crystal; space group; case; theory; remark; result
hydroxylated rutile SnO2(110), with 4.7 terminal OH and 4.7 bridging OH per nm², after adsorbing 0.8 HCl per nm²; -; reaction HCl(g) → HCl(surface, split or whole), lateral cell area of 1.29 nm²; HSE06//r2SCAN+rVV10; "not checked against measurements; sensitive to the slab's thickness"; integral reaction energy at this coverage, averaged from zero coverage -0.91 eV
SiClN(C(CH3)(NCH(CH3)2))(CH(CH3)2)* → iPr-amd* + SiCl* on the Si-terminated NiSi2(111) surface; -; iPr-amd: N,N'-diisopropylacetamidinate; RPBE//rev-vdW-DF2; not checked against measurements; energy change of the surface reaction, each species adsorbed on its own -0.09 eV
CuAl2; I4/mcm, #140; single Al self-diffusion hop by the vacancy mechanism, jump distance 2.85 Å, fractional displacement (0.18, 0.18, -0.5); r2SCAN + a wind-force scattering model; this method missed its lab check; "wind effective valence times resistivity, K, with the current parallel to the atomic jump (negative sign for a wind force along the electron flow) -92 μΩ cm; electromigration wind coefficient K, ρ × Z*_wind, with j ∥ c (negative = force in the direction of electron flow) -94 μΩ cm; electron-wind coefficient K, wind effective charge times resistivity, for current perpendicular to c (negative for a force along the electron flow) -87 μΩ cm"
Σ5 (001) coincidence-site-lattice twist boundary decorated with titanium in body-centred cubic molybdenum; -; substitutional solute on the Mo site, 2.01 atoms nm⁻²; DFT-r2SCAN; the solute's site lies off the boundary plane; "nearest-neighbor Ti-Mo distance (shortest) 2.70 Å; QTAIM (Bader) atomic charge of the Ti solute 1.23 e; GB expansion along the plane normal, referenced to the clean GB 0.03 Å"
W(NH2)2(g) dissociating to W(NH2)(g) and NH2(g); -; -; ωB97M-V//ωB97X-D3(BJ); "not checked against measurements; a ground state's spin is unsure"; BDE at 0 K 3.84 eV
otherwise H-saturated Si(110); -; reaction GeH4(g) → GeH3* + H* (dissociative adsorption) at two bonded surface atoms (bare Si and bare Si), 1.25 nm² slab cell; r2SCAN+rVV10; -; "d_Ge-Si (new bond, final state) 2.39 Å; d_H-Si (new bond, final state) 1.50 Å"
an O vacancy with added H near the interface of amorphous Al2O3 on amorphous InGaZnO4; -; 6.4 Å into the amorphous InGaZnO4 from interface 1; DFT-HSE06; "one site in one model; the defect moves or rebonds away from this site; a lower structure may be missing; the passivant doesn't stay bonded at the defect; includes a wider rearrangement of the stack; not checked against measurements"; "binding energy (positive if bound) relative to interstitial H 4.7 Å into the amorphous InGaZnO4, Fermi level at the VBM of amorphous InGaZnO4 -0.26 eV; EB, positive when bound, relative to interstitial H 4.7 Å deep in amorphous InGaZnO4, EF at the centre of the amorphous InGaZnO4 gap -0.26 eV; EB, positive when bound, relative to interstitial H 4.7 Å deep in amorphous InGaZnO4, EF = E_CBM of amorphous InGaZnO4 -0.26 eV"
amorphous phase of In-Ga-Zn-O with 2:1:2 cation stoichiometry; -; "O atom (bonded to 3 In and 1 Ga; 3.43 Å from the defect) at an O vacancy (charge +2; the missing O was bonded to 1 In and 2 Ga; nearest metals Ga at 2.6 Å, In at 2.7 Å, Ga at 2.8 Å, Zn at 3.3 Å and Ga at 3.3 Å)"; DFT-r2SCAN; "not checked against measurements; a learned potential made the glass; without the cell's charged background, about 0.2 eV higher per unit of positive charge; with the core hole its sign may differ"; "O 1s XPS binding energy shift (initial-state approximation) referenced to the mean of all O sites in the defect-free film 0.16 eV; initial-state O 1s core-level shift (CLS) from the same atom's binding energy in the pristine structure -0.15 eV"
TiAl3; I4/mmm; B trapped at a vacancy of Ti; RPBE on rescaled r2SCAN geometries; "not checked against measurements; a site further from the vacancy may bind it more"; "base-10 logarithm of the number of vacancies per host atom needed to bind half of the boron atoms at 100 °C -3.2; base-10 logarithm of the number of vacancies per host atom needed to bind half of the boron atoms at 400 °C -2.5; base-10 logarithm of the number of vacancies per host atom needed to bind half of the boron atoms at 800 °C -2.2"
reaction Ru(C6H6)(chd)* → Ru(C6H6)* + chd* on Ru(0001) precovered with 5.0 O per nm²; -; 1.59 nm² cell, chd: 1,3-cyclohexadiene; harmonic transition-state theory on r2SCAN+rVV10//rev-vdW-DF2; "the same calculation in rev-vdW-DF2 missed its lab check on clean surfaces' barriers; the path may rise further; any barrier to entering the layer is left out; only an estimate, as no saddle converged; may be too fast, as any rise to the separated fragments isn't counted"; log10 γ (reaction probability per gas-phase collision with the surface, no blocking by the layer, 300 °C) 0.0
N2O on NH-covered TiN(111) (θ = 1 ML NH, next-layer N sites); -; molecularly adsorbed at 1.08 per nm²; r2SCAN+rVV10; an idealized termination; "minimum nonbonded N(ads)···H(surf) distance 2.46 Å; largest-magnitude change in N-O bond length on adsorption (signed) 0.001 Å; largest Δr(N–N) upon adsorption 0.000 Å"
polar orthorhombic (Pca21) ZrO2 with Sc on 3.12% of the cation sites and F on 1.56% of the anion sites; -; stress-free, one quasi-random Zr31ScO63F cell, uniform polarization reversal with oxygen crossing the cation planes, through Pbcm; DFT (LDA); not checked against measurements; "energy barrier to polarisation reversal, ΔEb 128.4 meV per formula unit; relative energy of the reversed state (initial state = 0, dopants not redistributed) 0.0 meV per formula unit; half the switched polarization along c 65.3 μC cm⁻²"
InGaZnO4; P2/m, #10; W incorporated on the Ga sublattice, ordered-cation model, N↑ − N↓ equivalent to 0 μB at q = +3 and 1 μB at q = +2; DFT-HSE06; "from an extrapolated curve; such values missed their lab check"; "E(q = +2, Req of q = +3) − E(q = +2, Req of q = +2) 1.08 eV; Huang-Rhys parameter for charge state +2, from the relaxed geometry of charge state +3 28"
hexagonal La2O3; P-3m1, #164; Fe incorporated on the La sublattice, most stable configuration of each charge state; DD-r2SCAN; "the supercell may bias an open shell's anisotropy; not checked against measurements"; "strain derivative of the formation energy in charge state 0 under tensile biaxial strain in the (001) plane 178 meV/%; rate of change of the formation energy with uniaxial-stress tensile strain along [100], q = 0, lowest value over orientations 34 meV/%; dE_f/dε for uniaxial stress ∥ [100] (ε > 0 in tension, q = 0, max. over orientations) 34 meV/%"
the aqueous equilibrium [Ge(OH)4] + C2H4O2 ⇌ [Ge(C2H3O2)(OH)3(H2O)]; -; ligand, in any protonation state: acetate; r2SCAN-D4/SMD//B3LYP-D4 with 12 explicit outer waters; not checked against measurements, and ωB97M-V/SMD's mean absolute error on binding constants is 1.8 log units; log K at 25 °C -0.6
rock salt AlN with Sc on 66.7% of the cation sites; -; stress-free, one quasi-random Sc32Al16N48 cell; DFT-r2SCAN; -; cell length a 4.369 Å
brookite TiO2 supercell of 8 formula units with 2 Ti replaced by B and 1 O removed; -; most stable arrangement identified, cell fully relaxed at 0 GPa; r2SCAN+rVV10; "this method missed its lab check; the rutile cell is probably only metastable; the brookite cell is partly reconstructed; these methods wrongly put other TiO2 phases below rutile; the brookite cell's phonons weren't tested"; relative phase energy E − E(rutile) -60.2 meV per formula unit
the aqueous equilibrium [SiF3(OH)2]⁻ + H2O ⇌ [SiF3(OH)3]²⁻ + H⁺; -; -; r2SCAN-D4/SMD//B3LYP-D4 with 12 explicit outer waters; "the same calculation in ωB97M-V/SMD missed its lab check; the method's mean absolute error on like measurements is 2.6 log units"; dissociation constant (pKa, 25 °C) 10.1
H-precovered 4H-SiC(0001) surface with bilayer steps, bare only where the reaction needs open sites; -; reaction SiH2Cl2(g) → SiHCl2* + H* (dissociative adsorption) at two neighbouring atoms of a step's edge (bare C and bare C), 2.62 nm² slab cell; HSE06-D3(BJ)//r2SCAN+rVV10; "r2SCAN+rVV10 missed its lab check on barriers; a spin crossing wasn't calculated"; "Ea from the adsorbed state 0.18 eV; ΔE‡ measured from the infinitely separated reactants -0.27 eV; reverse barrier 3.83 eV; overall activation energy, largest rise from any state to a later one 0.18 eV"
reaction Rh(EtCp)(cod)(g) + 0.9911 chd(g) → Rh(s) + 2.743 cyclo[C(CHCH3)CHCHCHCH](g) + 1.746 CH4(g); -; chd: 1,3-cyclohexadiene, cod: 1,5-cyclooctadiene; r2SCAN+rVV10//rev-vdW-DF2; this method missed its lab check, putting depositions too far uphill; "reaction energy without zero-point or thermal corrections 1.44 eV; reaction Gibbs energy at 200 °C with all gaseous species at partial pressures of 1 bar -1.13 eV; reaction Gibbs energy at 300 °C with all gaseous species at partial pressures of 1 bar -1.61 eV; reaction Gibbs energy at 400 °C with all gaseous species at partial pressures of 1 bar -2.09 eV"
Al3Sc; Pm-3m; Nb on Sc's site; optB86b-vdW on r2SCAN geometries; not checked against measurements; Nb impurity formation energy, referenced to bulk Nb and bulk Sc 0.80 eV
Ba-doped, O-deficient anatase TiO2 (1 Ba_Ti + 1 V_O in 16 f.u.); -; most stable configuration found, fully relaxed cell, P1 symmetry, ideal anatase axes with a ≤ b; r2SCAN+rVV10; "this method missed its lab check; the anatase cell is partly reconstructed; functionals disagree on whether it's polar; the cell is polar, so this may be a frozen ferroelectric's response"; "soft-mode frequency along the a axis 41 cm^-1; soft phonon frequency for polarization along b 259 cm^-1; wavenumber of the soft transverse optical phonon polarised along c 333 cm^-1; soft-mode share of the a-axis lattice permittivity 0.21; relative weight of the soft mode in the phonon part of the permittivity (E ∥ b) 0.30; Δε_soft/ε_ion along c 0.11"
clean (110)-oriented RuAl surface; -; "surface Al atom (bonded to 6 Ru and 3 Al, and to Cl of the adsorbate; level with the adsorbate-free surface's top heavy atom; one of 2 alike) beside reacted GaCl3 (split into ClGa (on Ru) and 2 × Cl (on Al and Ru)), at a coverage of 1.00/nm²"; RPBE ΔSCF on r2SCAN+rVV10 geometries; "its lab check passed, but had no case like this; its calibration, in a metal, may not carry over; other products may be lower"; EB(Al 2p3/2) (EF = 0, calibrated to one experimental line) 72.34 eV
wurtzite ZnO; P63mc; K on Zn's site, net spin 1 μB at charge 0 and 0 μB at charge -1; DFT-HSE06; such values missed their lab check; "effective phonon frequency ħΩ for charge state 0 in the 0/-1 configuration coordinate diagram 20 meV; E(q = -1, Req of q = 0) − E(q = -1, Req of q = -1) 0.90 eV; Huang-Rhys parameter for charge state -1, from the relaxed geometry of charge state 0 28; effective phonon frequency ħΩ for charge state -1 in the 0/-1 configuration coordinate diagram 27 meV; FWHM at 0 K of the luminescence from electron capture by a centre of charge 0 0.44 eV"
bare W(110); -; "reaction MoCl5 → MoCl4* + Cl* at a full inhibitor layer of hexanethiol (bound by HexSH → C6H13S* + ½ H2; 6.1 per nm²), 1.48 nm² cell, gas at 10 Pa"; transition-state theory on optB88-vdW//r2SCAN+rVV10; "not checked against measurements; each molecule is taken to wait as the bound ion; from a constrained structure, not a true saddle; the adsorbed precursor is ionized, so this holds only at about one per cell; the final products' energy is unknown; the inhibitors move aside, over an unknown barrier; the top may be a constrained point on the way into the layer; with estimated vibrations"; "log10 of the net rate per site in s⁻¹ at 250 °C, ignoring competing reactions -28.1; log10 of the net rate per site in s⁻¹ at 400 °C, ignoring competing reactions -22.0; log10 of the net rate per site in s⁻¹ at 550 °C, ignoring competing reactions -18.1"
gas-phase reaction GeMe4 + HF → GeMe3F + CH4; -; -; transition-state theory on ωB97M(2)//PBE0-D3(BJ); "not checked against measurements; the barrier from the reactants' complex may be much higher"; "log10 of the rate per molecule in s⁻¹ at a co-reactant partial pressure of 100 Pa and 200 °C -13.3; log10 of the rate per molecule in s⁻¹ at a co-reactant partial pressure of 100 Pa and 300 °C -10.4; log10 of the rate per molecule in s⁻¹ at a co-reactant partial pressure of 100 Pa and 400 °C -8.4"
bare (111)-oriented iridium surface; -; N atom (bonded to 2 N, and to Ir of the surface) of intact adsorbed benzotriazole, at a coverage of 0.98/nm²; PBEsol ΔSCF on r2SCAN+rVV10 geometries; not checked against measurements; core-level N 1s binding-energy shift (relative to N bonded to 2 N in gaseous benzotriazole, after adding the adsorbate-free surface's work function) -1.13 eV
gas-phase dissociative ionization e⁻ + Al(CH2Ph)Cl2 → AlCl2⁺ + CH2Ph + 2 e⁻; -; -; PBE0-D3(BJ)//ωB97X-D3(BJ); not checked against measurements; Eth (thermochemical, 0 K) 10.80 eV
amorphous In-Zn oxide (In:Zn = 1:5); -; Zn atom (bonded to 4 O at 1.91 to 2.13 Å), defect-free, quenched sample 1; r2SCAN with semicore states; "such values missed their lab check; a learned potential made the glass"; C_Q(⁶⁷Zn) 28.1 MHz
(0001)-oriented AlN whose top aluminum layer is 75% NH2-capped and 25% NH3-capped; -; etch step *Al + *NH2 + HCl(g) → *Al-Cl + NH3(g) (HCl turning NH2 into NH3), periodic slab with a lateral area of 1.00 nm²; RPBE//r2SCAN+rVV10; "not checked against measurements; other bonds change too; the polar slab has an unscreened field"; energy of the separated products relative to the separated reactants 0.37 eV
NiSi (110); Pnma, #62; outer planes as cut: Ni2/Si/Si/Ni at depths of 0.0/0.5/0.9/1.4 Å, axes: 5.2 × 3.4 × 5.6 Å; r2SCAN+rVV10//rev-vdW-DF2; not checked against measurements; specific surface energy (at mid-range chemical potentials) 2.6 J/m2
an O vacancy near the interface of amorphous Al2O3 on amorphous In3GaZn2O8; -; 1.4 Å into the amorphous Al2O3 from interface 2, total charge 0, reaction: the O vacancy + H2 → 2 H on its cations; DFT-HSE06; "one path at one site in one model; not checked against measurements"; reverse barrier 2.26 eV